Computed values

formula, space group, functional, remark, ΔH_mix relative to CdTe (P63mc) and CdSe (P63mc) [meV per atom]
ordered CdTe0.75Se0.25, P6_3mc, r2SCAN+D4, doubtful: it includes the strain energy of another functional's geometry, 6.604